Relaxed structures from a DFT study of an O vacancy near the interface of amorphous Al2O3 on SnO(001)

They can include metastable forms and reference structures, such as a clean host or a free molecule. Learned potentials proposed many of the starting structures, and made any amorphous part.

A reaction's end (Al50HO122Sn48, charge +1), relaxed in r2SCAN+rVV10:
221
Lattice="10.7281 0 0 0 10.7281 0 0 0 28.4067" pbc="T T T"
Sn 4.643 4.571 1.649
Sn 10.055 4.731 1.621
Sn 9.741 10.104 1.638
Sn 7.241 1.932 1.659
Sn 1.917 1.986 1.69
Sn 7.145 7.374 1.651
Sn 1.833 7.409 1.82
Sn 4.357 9.942 1.859
O 8.727 3.369 2.73
O 3.266 5.977 2.735
O 8.625 6.053 2.738
O 5.788 0.543 2.769
O 0.425 0.725 2.768
O 5.944 5.914 2.85
O 0.337 8.788 2.806
O 6.04 3.229 2.913
O 3.364 3.296 2.929
O 0.666 3.402 2.866
O 0.591 6.1 2.942
O 5.692 8.577 2.899
O 8.389 8.747 2.863
O 3.088 0.615 3.027
O 8.456 0.715 3.012
O 3.005 8.615 3.174
Sn 7.366 4.644 3.919
Sn 4.609 1.936 4.04
Sn 9.923 2.053 3.967
Sn 1.971 4.671 3.99
Sn 4.519 7.208 4.026
Sn 9.812 7.404 3.961
Sn 7.118 10.052 4.045
Sn 1.642 10.077 4.05
Sn 1.813 1.789 6.415
Sn 10.083 4.63 6.442
Sn 4.6 4.722 6.401
Sn 1.747 7.33 6.492
Sn 7.156 7.273 6.461
Sn 4.434 9.942 6.51
Sn 9.69 9.985 6.495
Sn 7.224 2.028 6.611
O 0.424 0.593 7.506
O 3.16 5.918 7.535
O 8.554 5.914 7.524
O 9.024 3.246 7.626
O 0.987 3.297 7.623
O 5.849 5.919 7.643
O 0.31 8.645 7.64
O 5.714 8.597 7.637
O 5.771 0.549 7.655
O 0.497 5.978 7.747
O 3.025 8.631 7.726
O 8.383 8.609 7.69
O 3.085 0.63 7.79
O 8.48 0.587 7.837
O 3.988 3.43 8.164
Sn 7.333 4.446 8.635
Sn 9.997 1.855 8.835
Sn 4.47 7.256 8.792
Sn 9.759 7.254 8.798
Sn 1.665 9.916 8.817
Sn 7.113 9.927 8.849
H 4.403 3.95 8.888
Sn 1.867 4.724 8.863
Sn 4.509 1.496 9.089
Sn 1.941 1.783 11.341
Sn 9.996 4.429 11.255
Sn 7.104 7.118 11.325
Sn 1.907 7.215 11.333
Sn 9.782 9.922 11.306
Sn 7.263 1.759 11.405
Sn 4.728 4.45 11.412
Sn 4.403 9.794 11.478
O 0.443 0.518 12.325
O 8.643 5.798 12.347
O 8.731 3.119 12.446
O 0.687 3.166 12.45
O 3.303 5.822 12.368
O 0.601 5.864 12.43
O 0.346 8.549 12.398
O 5.81 0.403 12.486
O 3.4 3.107 12.481
O 5.725 8.449 12.547
O 8.409 8.442 12.521
O 3.117 0.446 12.642
O 8.49 0.414 12.616
O 6.053 3.084 12.62
O 5.984 5.755 12.605
O 3.033 8.482 12.707
Sn 9.869 7.149 13.364
Sn 2.01 4.464 13.564
Sn 9.998 1.827 13.667
Sn 7.39 4.447 13.702
Sn 7.119 9.802 13.7
Sn 1.69 9.893 13.734
Sn 4.587 1.773 13.753
Sn 4.487 7.102 13.781
O 10.466 4.587 15.605
Al 10.384 6.551 15.891
O 1.492 6.285 16.048
O 3.063 8.832 16.373
Al 1.344 4.561 16.544
O 0.082 8.229 16.638
O 8.914 6.084 16.898
Al 1.866 7.748 16.944
O 2.574 3.507 17.003
Al 9.499 4.407 17.083
O 8.855 0.074 17.278
O 0.529 1.656 17.279
O 8.597 2.992 17.54
O 5.78 4.069 17.638
Al 9.838 9.32 17.617
Al 3.838 9.819 17.556
Al 2.156 2.031 17.791
O 3.361 0.736 17.857
Al 9.663 1.549 17.857
O 8.278 8.565 17.94
O 5.617 9.431 17.95
O 0.249 4.734 18.041
Al 7.298 10.242 18.158
Al 6.928 3 18.348
Al 8.321 6.873 18.366
O 4.318 6.725 18.46
O 1.683 7.133 18.634
O 6.668 1.259 18.671
O 6.717 6.663 18.891
Al 5.706 5.165 18.997
Al 5.494 7.931 18.955
O 3.004 9.347 19.065
O 10.669 9.461 19.19
Al 0.457 5.943 19.36
O 9.544 1.277 19.576
O 9.416 6.213 19.574
O 2.163 1.97 19.652
Al 3.197 6.188 19.675
Al 2.973 0.304 19.799
O 7.053 4.104 19.777
Al 1.538 8.605 19.913
O 7.639 10.144 19.945
O 1.855 5.039 20.168
Al 6.388 0.809 20.445
O 4.536 5.181 20.412
Al 9.493 10.109 20.431
O 4.522 0.61 20.629
O 5.637 8.425 20.684
Al 2.054 3.334 20.788
O 0.499 7.308 20.764
O 2.949 7.389 21.012
Al 9.937 2.066 21.051
O 1.85 10.03 21.066
O 8.895 8.502 21.292
O 6.203 2.327 21.401
Al 9.367 6.715 21.351
Al 7.181 9.033 21.518
O 0.531 3.087 21.582
Al 7.203 3.919 21.552
O 10.011 0.439 21.808
O 3.519 3.198 21.782
O 8.803 3.184 21.816
Al 4.581 1.822 21.945
O 7.815 5.837 21.879
Al 4.411 7.95 21.893
Al 1.436 6.464 22.068
O 6.814 10.711 22.088
Al 4.296 4.872 22.207
O 10.532 5.62 22.34
O 4.937 6.523 22.721
Al 2.048 9.519 22.728
Al 10.061 3.938 22.917
O 2.58 5.319 22.881
O 3.809 9.244 22.946
O 5.972 4.352 22.995
Al 6.681 6.37 23.133
O 6.858 8.267 23.085
O 1.441 7.885 23.217
Al 10.453 0.611 23.516
O 4.344 1.106 23.538
Al 7.344 0.639 23.6
O 1.312 10.65 23.83
O 10.444 2.327 23.92
O 7.248 2.295 24.116
O 8.907 10.709 24.114
O 9.069 4.434 24.338
Al 4.625 10.008 24.331
O 3.951 3.704 24.629
Al 2.607 4.854 24.613
Al 5.82 3.382 24.66
O 7.098 6.652 24.842
O 6.37 10.426 24.813
Al 1.4 7.477 24.923
Al 6.89 8.465 24.891
Al 3.686 1.865 25.072
O 1.026 4.328 25.189
O 5.091 8.437 25.252
Al 8.343 3.014 25.416
O 2.842 6.466 25.395
O 10.627 6.751 25.466
Al 0.44 2.571 25.566
O 3.55 10.633 25.608
O 2.05 1.863 25.687
Al 10.044 5.055 25.694
Al 1.632 0.034 25.789
O 1.372 8.944 25.803
O 5.244 2.062 25.872
O 6.934 4.049 25.896
Al 9.05 10.628 25.902
O 10.646 0.619 25.983
O 8.429 8.888 26.027
Al 7.019 5.733 26.344
Al 4.276 7.226 26.282
Al 6.27 0.768 26.41
O 7.974 1.208 26.419
O 9.807 3.35 26.448
Al 9.55 7.579 26.674
O 8.723 6.003 26.868
O 5.5 6.248 26.997
Al 3.838 10.013 27.343
O 3.375 8.261 27.419
Al 1.557 8.715 27.583
O 5.465 10.552 27.593
O 2.098 10.429 27.691
O 10.639 8.174 27.902

A reaction's end (Al50HO122Sn48, charge +1), relaxed in r2SCAN+rVV10:
221
Lattice="10.7281 0 0 0 10.7281 0 0 0 28.4067" pbc="T T T"
Sn 7.183 1.944 1.623
Sn 10.089 4.739 1.609
Sn 7.165 7.365 1.64
Sn 9.719 10.091 1.626
Sn 1.849 1.988 1.684
Sn 4.657 4.598 1.65
Sn 1.853 7.403 1.844
Sn 4.31 9.94 1.861
O 8.699 3.361 2.618
O 8.683 6.056 2.713
O 5.705 0.549 2.792
O 0.352 0.725 2.778
O 3.31 5.982 2.77
O 0.333 8.779 2.793
O 6.014 3.232 2.929
O 3.333 3.299 2.866
O 0.642 3.405 2.912
O 5.995 5.927 2.863
O 5.702 8.594 2.874
O 8.384 8.741 2.867
O 3.016 0.631 3.008
O 8.373 0.704 2.954
O 0.645 6.094 2.992
O 3.012 8.631 3.189
Sn 9.852 2.06 3.939
Sn 7.397 4.635 3.902
Sn 4.542 1.946 4.009
Sn 1.996 4.658 4.007
Sn 9.826 7.404 3.964
Sn 7.077 10.039 4.003
Sn 4.545 7.227 4.052
Sn 1.607 10.085 4.068
Sn 6.994 1.72 6.432
Sn 1.896 1.931 6.52
Sn 4.626 4.635 6.5
Sn 10.146 4.754 6.469
Sn 1.767 7.309 6.535
Sn 7.177 7.258 6.542
Sn 4.329 9.909 6.542
Sn 9.705 9.967 6.501
O 9.058 3.13 7.325
O 0.374 0.599 7.56
O 5.661 0.555 7.643
H 8.127 3.377 7.561
O 3.234 5.929 7.567
O 0.309 8.649 7.642
O 8.369 0.559 7.743
O 3.505 3.233 7.694
O 0.799 3.316 7.706
O 8.601 5.884 7.672
O 5.688 8.613 7.652
O 8.38 8.59 7.745
O 3.021 0.562 7.819
O 0.586 6.001 7.835
O 5.866 5.961 7.812
O 2.998 8.614 7.77
Sn 9.937 1.86 8.787
Sn 2.02 4.616 8.848
Sn 1.624 9.948 8.846
Sn 4.419 1.772 8.946
Sn 4.428 7.3 8.854
Sn 9.818 7.274 8.863
Sn 7.066 9.924 8.863
Sn 7.121 4.756 9.002
Sn 1.892 1.807 11.318
Sn 9.996 4.465 11.265
Sn 1.891 7.249 11.309
Sn 9.734 9.947 11.328
Sn 7.225 1.812 11.407
Sn 4.729 4.54 11.359
Sn 7.108 7.21 11.35
Sn 4.385 9.898 11.451
O 0.393 0.537 12.337
O 8.646 5.851 12.345
O 0.665 3.182 12.448
O 3.378 3.165 12.356
O 8.709 3.166 12.444
O 0.608 5.876 12.439
O 3.311 5.877 12.354
O 0.328 8.564 12.388
O 5.758 0.506 12.513
O 5.715 8.559 12.527
O 3.063 0.52 12.633
O 8.437 0.46 12.626
O 6.024 3.193 12.598
O 5.984 5.869 12.608
O 8.398 8.491 12.59
O 3.023 8.551 12.649
Sn 9.872 7.176 13.383
Sn 2.019 4.495 13.532
Sn 4.531 1.884 13.723
Sn 9.963 1.866 13.673
Sn 7.368 4.518 13.694
Sn 1.67 9.926 13.715
Sn 7.072 9.879 13.726
Sn 4.48 7.182 13.753
O 10.485 4.569 15.607
Al 10.401 6.532 15.898
O 1.509 6.264 16.053
O 3.073 8.816 16.38
Al 1.359 4.543 16.55
O 0.097 8.207 16.647
O 8.93 6.062 16.903
O 2.587 3.483 17.003
Al 1.881 7.728 16.95
Al 9.515 4.385 17.084
O 8.869 0.051 17.284
O 0.542 1.633 17.282
O 8.612 2.971 17.543
O 5.795 4.046 17.643
Al 9.852 9.297 17.624
Al 3.851 9.798 17.563
Al 2.171 2.009 17.794
O 3.377 0.715 17.863
Al 9.678 1.527 17.862
O 8.292 8.541 17.944
O 0.264 4.712 18.045
O 5.63 9.408 17.956
Al 7.312 10.219 18.164
Al 6.943 2.978 18.354
Al 8.335 6.85 18.371
O 4.332 6.702 18.466
O 1.697 7.11 18.639
O 6.683 1.236 18.676
O 6.731 6.639 18.896
Al 5.72 5.141 19.003
Al 5.508 7.908 18.96
O 3.017 9.326 19.072
O 10.682 9.438 19.197
Al 0.471 5.921 19.365
O 9.558 1.256 19.581
O 9.429 6.189 19.579
O 2.176 1.948 19.656
Al 3.211 6.165 19.68
Al 2.986 0.282 19.805
O 7.067 4.08 19.783
Al 1.552 8.582 19.92
O 7.653 10.121 19.951
O 1.868 5.015 20.173
O 4.549 5.157 20.417
Al 9.505 10.085 20.438
Al 6.401 0.786 20.45
O 4.536 0.587 20.635
O 5.651 8.401 20.69
Al 2.067 3.31 20.794
O 0.513 7.284 20.769
O 2.962 7.365 21.018
Al 9.95 2.042 21.057
O 1.863 10.007 21.073
O 8.908 8.478 21.298
O 6.216 2.304 21.407
Al 9.38 6.691 21.357
Al 7.193 9.009 21.524
O 0.544 3.063 21.588
Al 7.216 3.895 21.558
O 10.023 0.416 21.814
O 3.533 3.174 21.788
O 8.816 3.16 21.822
O 7.828 5.813 21.885
Al 4.425 7.927 21.899
Al 4.594 1.798 21.951
Al 1.449 6.439 22.073
O 6.826 10.686 22.093
Al 4.309 4.848 22.213
O 10.545 5.596 22.346
O 4.95 6.498 22.727
Al 2.061 9.495 22.734
Al 10.074 3.914 22.924
O 2.592 5.294 22.887
O 5.984 4.328 23.002
O 3.821 9.22 22.952
Al 6.694 6.346 23.138
O 6.871 8.243 23.091
O 1.453 7.86 23.222
Al 10.464 0.587 23.522
O 4.357 1.082 23.544
Al 7.355 0.614 23.606
O 1.324 10.626 23.836
O 10.455 2.303 23.927
O 7.26 2.27 24.122
O 8.919 10.684 24.12
O 9.081 4.409 24.344
Al 4.637 9.983 24.337
O 3.963 3.678 24.636
Al 2.619 4.828 24.618
Al 5.832 3.356 24.666
O 7.111 6.627 24.847
O 6.383 10.401 24.819
Al 1.411 7.451 24.929
Al 6.902 8.44 24.897
Al 3.699 1.84 25.079
O 1.038 4.302 25.195
O 5.103 8.411 25.257
Al 8.355 2.989 25.422
O 2.854 6.441 25.4
O 10.639 6.726 25.473
Al 0.452 2.545 25.572
O 3.562 10.608 25.614
O 2.062 1.838 25.692
Al 10.057 5.029 25.701
Al 1.644 0.009 25.794
O 1.382 8.919 25.808
O 5.256 2.036 25.88
O 6.946 4.024 25.902
Al 9.061 10.602 25.908
O 10.658 0.594 25.988
O 8.442 8.862 26.033
Al 7.031 5.709 26.349
Al 4.287 7.201 26.287
Al 6.282 0.742 26.418
O 7.986 1.182 26.426
O 9.819 3.325 26.455
Al 9.562 7.553 26.681
O 8.735 5.977 26.876
O 5.512 6.224 27.001
O 3.385 8.235 27.424
Al 3.849 9.988 27.35
Al 1.567 8.69 27.587
O 5.478 10.519 27.597
O 2.106 10.405 27.693
O 10.653 8.146 27.909

A reaction's end (Al50HO122Sn48, charge +1), relaxed in r2SCAN+rVV10:
221
Lattice="10.7281 0 0 0 10.7281 0 0 0 28.4067" pbc="T T T"
Sn 7.144 2.081 1.622
Sn 4.582 4.703 1.638
Sn 10.025 4.748 1.631
Sn 7.164 7.51 1.634
Sn 9.714 10.094 1.629
Sn 1.793 1.968 1.675
Sn 1.85 7.371 1.854
Sn 4.298 10.018 1.855
O 5.675 0.717 2.729
O 8.637 6.146 2.689
O 0.325 0.668 2.806
O 3.251 3.313 2.807
O 8.631 3.459 2.755
O 5.952 6.09 2.787
O 0.344 8.729 2.777
O 8.354 0.798 2.881
O 0.568 3.341 2.903
O 5.936 3.399 2.916
O 3.28 5.99 2.88
O 5.714 8.753 2.896
O 8.399 8.827 2.945
O 2.988 0.646 3.032
O 0.606 6.035 2.967
O 3.018 8.643 3.165
Sn 9.827 2.061 3.945
Sn 7.311 4.79 3.9
Sn 4.491 2.046 3.96
Sn 1.933 4.625 4.035
Sn 9.822 7.417 3.969
Sn 7.059 10.171 3.998
Sn 4.552 7.306 4.068
Sn 1.6 10.061 4.07
H 4.994 1.597 6.435
Sn 7.44 2.115 6.412
Sn 10.038 4.604 6.518
Sn 1.817 7.166 6.55
Sn 7.239 7.397 6.495
Sn 4.252 9.865 6.5
Sn 9.738 9.928 6.524
Sn 1.822 1.861 6.559
Sn 4.696 4.628 6.608
O 5.467 1.131 7.163
O 8.597 5.962 7.529
O 0.337 0.506 7.631
O 0.346 8.53 7.612
O 8.307 0.615 7.695
O 3.331 3.163 7.727
O 8.778 3.267 7.683
O 3.265 5.862 7.725
O 5.916 6.271 7.689
O 3.027 8.522 7.745
O 5.698 8.982 7.737
O 0.656 3.186 7.759
O 0.577 5.86 7.781
O 3.017 0.454 7.85
O 8.424 8.63 7.867
Sn 7.181 4.619 8.689
Sn 9.843 7.191 8.847
Sn 4.337 1.785 8.947
Sn 9.914 1.892 8.861
Sn 1.967 4.54 8.887
Sn 4.5 7.352 8.875
Sn 1.62 9.84 8.862
Sn 7.185 9.963 8.936
Sn 1.878 1.745 11.348
Sn 9.967 4.436 11.264
Sn 4.681 4.53 11.346
Sn 1.903 7.179 11.324
Sn 7.128 7.257 11.332
Sn 9.733 9.907 11.33
Sn 7.2 1.889 11.401
Sn 4.376 9.903 11.464
O 8.634 5.877 12.311
O 0.383 0.457 12.36
O 3.338 3.11 12.367
O 0.594 5.802 12.444
O 3.294 5.826 12.421
O 0.352 8.487 12.358
O 5.746 0.565 12.487
O 0.633 3.101 12.457
O 8.675 3.196 12.506
O 5.976 5.915 12.526
O 5.742 8.608 12.536
O 8.423 0.484 12.553
O 5.982 3.248 12.626
O 3.043 8.501 12.646
O 8.428 8.516 12.626
O 3.049 0.47 12.684
Sn 9.879 7.145 13.383
Sn 1.988 4.428 13.552
Sn 9.934 1.833 13.676
Sn 4.523 1.885 13.742
Sn 7.333 4.576 13.687
Sn 4.503 7.178 13.749
Sn 1.666 9.857 13.726
Sn 7.077 9.93 13.712
O 10.478 4.54 15.615
Al 10.399 6.501 15.901
O 1.508 6.234 16.053
O 3.074 8.786 16.386
Al 1.359 4.511 16.552
O 0.097 8.176 16.653
O 8.93 6.036 16.91
O 2.59 3.462 17.02
Al 1.881 7.697 16.952
Al 9.514 4.36 17.096
O 8.873 0.025 17.29
O 0.545 1.611 17.286
O 8.612 2.944 17.55
O 5.796 4.02 17.649
Al 9.855 9.27 17.629
Al 3.853 9.77 17.568
Al 2.173 1.984 17.802
O 3.377 0.687 17.869
Al 9.68 1.501 17.865
O 8.294 8.516 17.95
O 5.633 9.382 17.961
O 0.265 4.686 18.051
Al 7.315 10.194 18.169
Al 6.943 2.952 18.359
Al 8.338 6.825 18.378
O 4.337 6.674 18.471
O 1.701 7.083 18.643
O 6.685 1.21 18.681
O 6.734 6.614 18.904
Al 5.722 5.116 19.007
Al 5.511 7.883 18.965
O 3.023 9.298 19.078
O 10.686 9.412 19.201
Al 0.474 5.894 19.37
O 9.562 1.23 19.586
O 9.432 6.164 19.585
O 2.179 1.921 19.664
Al 3.214 6.139 19.685
Al 2.99 0.255 19.81
O 7.07 4.055 19.788
Al 1.556 8.556 19.924
O 7.656 10.096 19.956
O 1.871 4.991 20.18
O 4.552 5.131 20.423
Al 9.51 10.061 20.442
Al 6.405 0.761 20.455
O 4.539 0.562 20.64
O 5.654 8.377 20.696
Al 2.07 3.284 20.799
O 0.517 7.259 20.774
O 2.966 7.339 21.023
Al 9.953 2.018 21.06
O 1.866 9.98 21.077
O 8.912 8.454 21.303
O 6.22 2.279 21.412
Al 9.384 6.667 21.362
Al 7.198 8.985 21.529
O 0.547 3.039 21.592
Al 7.22 3.87 21.562
O 10.028 0.392 21.819
O 3.536 3.15 21.794
O 8.82 3.135 21.827
O 7.833 5.788 21.89
Al 4.428 7.902 21.904
Al 4.598 1.774 21.956
Al 1.454 6.413 22.077
O 6.83 10.662 22.098
Al 4.313 4.823 22.218
O 10.549 5.572 22.351
O 4.955 6.474 22.732
Al 2.065 9.469 22.738
Al 10.078 3.89 22.927
O 2.597 5.27 22.895
O 5.989 4.303 23.006
O 3.826 9.195 22.958
Al 6.699 6.322 23.143
O 6.876 8.219 23.096
O 1.459 7.834 23.226
Al 10.47 0.564 23.527
O 4.364 1.058 23.549
Al 7.361 0.591 23.609
O 1.33 10.603 23.839
O 10.462 2.28 23.931
O 7.266 2.247 24.129
O 8.924 10.662 24.125
O 9.088 4.386 24.35
Al 4.643 9.959 24.342
O 3.97 3.656 24.642
Al 2.627 4.806 24.626
Al 5.839 3.334 24.671
O 6.389 10.378 24.824
O 7.117 6.604 24.852
Al 1.419 7.426 24.932
Al 6.909 8.417 24.901
Al 3.706 1.817 25.083
O 1.045 4.28 25.203
O 5.11 8.389 25.263
Al 8.361 2.967 25.428
O 2.864 6.418 25.41
O 10.646 6.702 25.477
Al 0.458 2.522 25.577
O 3.57 10.587 25.62
O 2.069 1.815 25.695
Al 10.064 5.006 25.706
O 1.394 8.895 25.808
Al 1.65 10.714 25.796
O 5.263 2.014 25.884
O 6.951 4.003 25.907
Al 9.068 10.58 25.912
O 10.664 0.571 25.99
O 8.451 8.839 26.037
Al 4.296 7.182 26.298
Al 6.289 0.719 26.419
O 7.993 1.159 26.433
Al 7.04 5.687 26.354
O 9.825 3.302 26.46
Al 9.571 7.531 26.687
O 8.742 5.957 26.883
O 5.526 6.21 27.015
O 3.396 8.218 27.437
Al 3.855 9.973 27.359
Al 1.577 8.669 27.586
O 5.488 10.5 27.603
O 2.108 10.384 27.692
O 10.667 8.12 27.913

A reaction's end (Al50HO122Sn48, charge +1), relaxed in r2SCAN+rVV10:
221
Lattice="10.7281 0 0 0 10.7281 0 0 0 28.4067" pbc="T T T"
Sn 4.584 4.545 1.647
Sn 10.014 4.718 1.636
Sn 7.175 7.361 1.649
Sn 7.134 1.929 1.651
Sn 1.79 1.957 1.706
Sn 9.733 10.091 1.661
Sn 1.852 7.371 1.839
Sn 4.331 9.9 1.863
O 8.615 3.365 2.68
O 5.7 0.524 2.812
O 3.27 5.927 2.79
O 5.95 5.9 2.795
O 8.64 6.058 2.761
O 0.372 8.761 2.807
O 0.332 0.708 2.863
O 5.923 3.212 2.94
O 3.239 3.251 2.891
O 0.549 3.385 2.939
O 5.741 8.569 2.913
O 8.42 8.747 2.89
O 2.999 0.571 2.967
O 8.357 0.713 2.969
O 0.608 6.07 2.967
O 3.051 8.576 3.185
Sn 7.307 4.631 3.914
Sn 4.49 1.906 4.03
Sn 9.803 2.053 3.978
Sn 1.927 4.632 4.015
Sn 4.545 7.181 4.04
Sn 9.834 7.391 3.981
Sn 7.085 10.022 4.024
Sn 1.634 10.045 4.082
Sn 4.508 4.621 6.449
Sn 1.831 1.888 6.52
Sn 9.981 4.62 6.516
Sn 7.194 7.243 6.519
Sn 1.788 7.296 6.51
Sn 4.405 9.88 6.54
Sn 9.761 9.97 6.509
Sn 7.185 1.879 6.564
O 5.735 0.504 7.649
O 0.393 0.583 7.62
O 8.646 3.27 7.627
O 3.222 5.906 7.562
O 0.384 8.634 7.625
O 3.057 0.525 7.749
O 8.428 0.583 7.75
O 3.363 3.212 7.671
O 0.617 3.268 7.704
O 5.915 5.774 7.682
O 8.6 5.949 7.677
O 0.56 5.959 7.742
O 5.761 8.515 7.656
O 8.449 8.62 7.713
O 3.071 8.573 7.772
H 6.094 3.087 7.88
Sn 9.892 1.91 8.816
Sn 1.926 4.59 8.818
Sn 7.337 4.594 8.837
Sn 4.488 7.203 8.822
Sn 9.874 7.295 8.837
Sn 1.696 9.923 8.839
Sn 7.1 9.909 8.842
Sn 4.43 1.766 8.88
Sn 1.875 1.787 11.31
Sn 9.993 4.448 11.273
Sn 4.687 4.477 11.342
Sn 1.924 7.209 11.311
Sn 7.135 7.173 11.339
Sn 9.767 9.934 11.304
Sn 7.2 1.791 11.393
Sn 4.406 9.849 11.424
O 0.395 0.522 12.356
O 3.33 3.115 12.39
O 8.671 3.146 12.423
O 3.307 5.834 12.386
O 8.658 5.827 12.362
O 0.617 5.858 12.432
O 0.377 8.543 12.369
O 5.757 0.449 12.504
O 0.628 3.17 12.451
O 5.765 8.5 12.488
O 8.442 8.476 12.543
O 8.436 0.442 12.584
O 3.068 0.467 12.581
O 5.987 3.131 12.611
O 5.995 5.807 12.556
O 3.075 8.511 12.642
Sn 9.899 7.164 13.37
Sn 2.001 4.46 13.551
Sn 4.515 1.82 13.719
Sn 9.934 1.845 13.661
Sn 7.345 4.48 13.685
Sn 4.513 7.136 13.737
Sn 7.097 9.843 13.694
Sn 1.698 9.893 13.698
O 10.483 4.588 15.608
Al 10.405 6.55 15.897
O 1.513 6.281 16.05
O 3.083 8.829 16.382
Al 1.361 4.559 16.549
O 0.102 8.225 16.647
O 8.931 6.084 16.902
Al 1.887 7.744 16.948
O 2.592 3.508 17.014
Al 9.515 4.406 17.086
O 8.874 0.071 17.284
O 0.547 1.657 17.281
O 8.615 2.991 17.546
O 5.8 4.067 17.644
Al 9.858 9.317 17.623
Al 3.856 9.816 17.563
Al 2.175 2.03 17.797
O 3.379 0.733 17.865
Al 9.682 1.548 17.86
O 8.297 8.563 17.946
O 0.266 4.734 18.045
O 5.636 9.429 17.958
Al 7.317 10.24 18.165
Al 6.946 2.999 18.355
Al 8.34 6.871 18.371
O 4.338 6.721 18.468
O 1.703 7.129 18.639
O 6.688 1.257 18.677
O 6.736 6.661 18.898
Al 5.723 5.163 19.003
Al 5.513 7.929 18.961
O 3.024 9.344 19.074
O 10.688 9.459 19.196
Al 0.475 5.941 19.365
O 9.563 1.275 19.581
O 9.434 6.21 19.579
O 2.18 1.968 19.659
Al 3.215 6.184 19.68
Al 2.991 0.301 19.805
O 7.071 4.101 19.784
Al 1.557 8.602 19.919
O 7.658 10.142 19.952
O 1.872 5.036 20.174
O 4.554 5.176 20.419
Al 9.511 10.107 20.436
Al 6.406 0.806 20.451
O 4.541 0.608 20.636
O 5.656 8.422 20.692
Al 2.071 3.33 20.794
O 0.518 7.305 20.769
O 2.967 7.384 21.019
Al 9.955 2.064 21.056
O 1.867 10.026 21.073
O 8.913 8.499 21.299
O 6.221 2.324 21.408
Al 9.385 6.712 21.357
Al 7.199 9.03 21.526
O 0.549 3.084 21.59
Al 7.221 3.916 21.558
O 10.028 0.437 21.814
O 3.538 3.195 21.789
O 8.821 3.181 21.822
O 7.833 5.834 21.886
Al 4.429 7.946 21.899
Al 4.599 1.819 21.951
Al 1.454 6.46 22.072
O 6.832 10.707 22.095
Al 4.314 4.868 22.213
O 10.55 5.617 22.346
O 4.955 6.519 22.728
Al 2.066 9.515 22.734
Al 10.079 3.935 22.924
O 2.597 5.314 22.887
O 5.989 4.348 23.002
O 3.827 9.24 22.953
Al 6.699 6.367 23.14
O 6.878 8.264 23.093
O 1.459 7.881 23.223
Al 10.47 0.608 23.521
O 4.363 1.101 23.544
Al 7.362 0.634 23.607
O 1.329 10.647 23.836
O 10.461 2.323 23.928
O 7.266 2.291 24.124
O 8.926 10.705 24.122
O 9.087 4.43 24.344
Al 4.644 10.003 24.337
O 3.969 3.699 24.636
Al 2.625 4.848 24.618
Al 5.838 3.377 24.666
O 7.115 6.648 24.849
O 6.389 10.421 24.821
Al 1.417 7.472 24.929
Al 6.909 8.461 24.899
Al 3.705 1.861 25.078
O 1.044 4.322 25.196
O 5.109 8.432 25.261
Al 8.361 3.01 25.423
O 2.861 6.461 25.399
O 10.646 6.746 25.474
Al 0.458 2.565 25.574
O 3.567 10.627 25.613
O 2.069 1.858 25.694
Al 10.063 5.05 25.701
Al 1.65 0.03 25.794
O 1.385 8.941 25.808
O 5.262 2.057 25.879
O 6.951 4.045 25.902
Al 9.068 10.624 25.909
O 10.665 0.616 25.993
O 8.45 8.883 26.036
Al 4.294 7.218 26.288
Al 6.287 0.764 26.419
O 7.992 1.203 26.428
Al 7.037 5.729 26.351
O 9.824 3.347 26.455
Al 9.57 7.574 26.683
O 8.742 5.999 26.876
O 5.519 6.245 27.008
Al 3.857 10.003 27.346
O 3.388 8.251 27.422
Al 1.574 8.711 27.585
O 5.482 10.543 27.598
O 2.118 10.423 27.698
O 10.663 8.162 27.913
